a-InGaZnO₄ at a low density of 5.53 g/cm³, O atom (bonded to 1 Ga and 2 Zn; 3.42 Å from the defect) at interstitial H (charge +1; as a hydroxyl; nearest metals In at 2.6 Å, Zn at 2.7 Å, In at 2.8 Å, Ga at 3.0 Å and In at 3.1 Å) | LAK on r2SCAN geometries (remark: such values missed their lab check; a learned potential made the glass) | ¹⁷O C_Q 3.51 MHz